Computed values

crystal  symmetry  case  theory  remark  result  experiment
AcPt  Pnma  -  DFT-PBE  -  cell volume per atom 28 Å^3/atom  -
CaAl₃  #221  non-spin-polarized  DFT-r2SCAN  -  bulk modulus K 61 GPa  -
Ni3Cu  R-3m  -  DFT-r2SCAN  -  formation energy per atom 0.0 eV atom⁻¹  -
BaSnN₂  #166  -  DFT-HSE06  -  calculated direct gap E_g^dir 1.87 eV  -
Tm₃SiC  #63  -  DFT-r2SCAN  4f moments left out  largest atomic magnetic moment 0.12 μ_B; saturation magnetic polarisation J_s 0.13 T; magnitude of the spin polarisation P at the Fermi energy 26 %  -
Hf₂BeP₂  #194  -  DFT-r2SCAN  -  cell volume per atom 15 Å^3/atom  -
Cs₂Na₂HfTe₄  #21  -  r2SCAN+rVV10  -  magnetization M 0.0 μB per atom  -
Sb2O3  R3m  -  r2SCAN+D4  -  ρ 4.43 g/cc  Sb2O3 (valentinite, Pccn): density 5.76 g/cm³ (298 K)
Rb₂Pd₃Te₄  #69  -  DFT-r2SCAN  -  magnetization M 0.0 μB per atom  -
Cr₂F₇  #2  -  DFT-r2SCAN  -  calculated direct gap E_g^dir 0.09 eV  -
GdPt₂Si  #62  -  DFT-r2SCAN  -  ρ 13.47 g/cc; E_compound − E_competing phases 3 meV/atom; E_coh per atom 6.21 eV atom⁻¹; electronic density of states at the Fermi level N(E_F) 0.36 per eV per atom  -
YCuAl  #189  -  DFT-r2SCAN  -  elastic shear modulus 47 GPa; Young's modulus of elasticity 119 GPa  -
La₃MnAsO₃Te  #129  -  DFT-r2SCAN  -  magnetization M 0.0 μB per atom  -
RbGdPt6B2  P6/mmm  -  DFT-r2SCAN  -  elastic shear modulus 29 GPa; Young's modulus of elasticity 72 GPa  -
NaPS₃  #4  -  GW (G₀W₀@r2SCAN)  -  calculated bandgap energy 4.6 eV  -
Li2ZnTiO4  I-4  -  DFT-HSE06  -  magnetization M 0.0 μB per atom  -